formula	space group	system	functional	remark	result
Dy2O3	Ia-3	Se on O's site	DFT (r2SCAN)	-	unpaired electrons (charge +6) 0.0; unpaired electrons (charge +4) 0.0; unpaired electrons (charge +2) 0.0; unpaired electrons (charge +1) 1; unpaired electrons (charge 0) 0.0; unpaired electrons (charge -1) 1
tetragonal zirconium silicate	#141	substitutional Nb impurity at the Zr site (Nb_Zr)	DFT (r2SCAN)	the spin is unsure	unpaired electrons (charge +1) 0.0; unpaired electrons (charge 0) 1